Calculated properties

Q: What does HSE06 give for Zn4MgCa2Ge3 (space group #115)?
A: The density of states within about 0.4 eV of the Fermi energy is 0.171 states/eV per atom.

Q: What does LDA give for SiSn (space group #119)?
A: The density of states within about 0.4 eV of the Fermi energy is 0.098 states/eV per atom.

Q: What does r2SCAN give for As incorporated on the Ge sublattice in Ba5Ge2Bi (space group #69) (substituted fraction x = 1/8)?
A: The density of states within about 0.4 eV of the Fermi energy is 0.390 states/eV per atom.

Q: What does WC give for CuPd2Pt6 (space group #187)?
A: The density of states within about 0.4 eV of the Fermi energy is 1.324 states/eV per atom.

Q: What does HSE06 give for neutral Ga on the Zn site in Ga2Zn2YSr (space group #164) (24-atom host supercell)?
A: The density of states within about 0.4 eV of the Fermi energy is 0.312 states/eV per atom.

Q: What does TASK give for the neutral Sr vacancy in Sn2Ni4CaSr (space group #187) (32-atom host supercell)?
A: The density of states within about 0.4 eV of the Fermi energy is 0.606 states/eV per atom.

Task: estimate the HSE06 result for Ta incorporated on the Nb sublattice in NbZr3C2N2 (space group #166) (substituted fraction x = 1/4).
Answer: density of states within about 0.4 eV of the Fermi energy 0.263 states/eV per atom

Q: What does rSCAN give for Pt3Rh (space group #221)?
A: The density of states within about 0.4 eV of the Fermi energy is 1.548 states/eV per atom.

Task: estimate the HISS result for VNb5 (space group #12) (remark: doubtful: it relaxed to a cell whose proportions differ from the given one's by over 8%).
Answer: density of states within about 0.4 eV of the Fermi energy 1.032 states/eV per atom

Q: What does OFR2 give for Au3CuAg2I8 (space group #5)?
A: The density of states within about 0.4 eV of the Fermi energy is 0.724 states/eV per atom.

Task: estimate the r²SCAN+SOC result for neutral Pd on the Mg site in ZnPd4Ti2Mg (space group #166) (32-atom host supercell).
Answer: density of states within about 0.4 eV of the Fermi energy 0.789 states/eV per atom

Task: estimate the WC result for Sn incorporated on the Ga sublattice in GaCu2RuSc4 (space group #166) (substituted fraction x = 1/4).
Answer: density of states within about 0.4 eV of the Fermi energy 0.624 states/eV per atom